Calculated properties

- V2N (P-31m), interstitial C, under 1 bar each of CH4 and H2, if no compound forms: RPBE on rescaled r2SCAN geometries (remark: not checked against measurements; the lowest interstitial has a host atom off its site, which may take a high barrier to reach; in the undisturbed crystal it would dissolve less, bind to vacancies more strongly and perhaps move faster) log10 of the equilibrium concentration of dissolved C in atoms per host atom at 100 °C -9.2, log10 of the equilibrium concentration of dissolved C in atoms per host atom at 400 °C -2.8